DFT results

Compound; Space group; System; Method; Result
orthorhombic CoPt3Ni3 intermetallic; Imm2; -; r2SCAN meta-GGA; "density of electronic states g(E) within roughly 0.2 eV on either side of the Fermi level 0.913 states/eV per atom; spin polarisation in the vicinity of the Fermi level -64.13 %; maximum local spin moment 2.164 μ_B"
rhombohedral ordered Sn0.25Ge0.75S0.5Se0.5; R3m; (11-20) surface, 3.9 Å slab; PET-OMat-S (machine-learned potential); surface energy γ 0.1 J/m2